First-principles data

With HSE06, we obtain for Pt₂SiGe in Pmc2₁ a formation enthalpy of -0.69 eV/atom.
With GAM, we obtain for Mg4SeTe3 in Cmmm a formation enthalpy of -0.35 eV/atom.
With PBEsol, we obtain for Ca₃In₂Ga in Cmmm a formation enthalpy of -0.48 eV/atom.
With r2SCAN, we obtain for AgCuIn₂Se₂Te₂ in C2 a formation enthalpy of -0.44 eV/atom.